DFT results

| crystal | case | theory | remark | F 1s BE (vs. E_vac of the adsorbate-free surface, one-point calibration to experiment) [eV] |
|---|---|---|---|---|
| bare (0001) face of beta-Si₃N₄ | F atom (bonded to Si of the surface; F-surface Si 1.59 Å; one of 3 alike) of reacted SF6 (split into F2S (on N) and 4 × F (on Si)), coverage 0.67 × 10¹⁴ cm⁻² | r²SCAN ΔSCF on r²SCAN+rVV10 geometries | its lab check passed, but had no case like this; the surface is metastable, as it has a lower form; other products may be lower | 691.52 |
| HfO₂(1̄11) (monoclinic, fluorinated, F coverage 18.3 nm⁻²) | surface F atom (bonded to Hf, and to In of the adsorbate; 0.1 Å above the adsorbate-free surface's top heavy atom) beside intact adsorbed InMe3, coverage 0.76 × 10¹⁴ cm⁻² | PBEsol ΔSCF on r²SCAN+rVV10 geometries | its lab check passed, but had no case like this; the surface is metastable, as it has a lower form; partly dissociated, with a bond stretched by over 18%; at best metastable, as a reacted form is lower; a bond of the surface opens | 691.98 |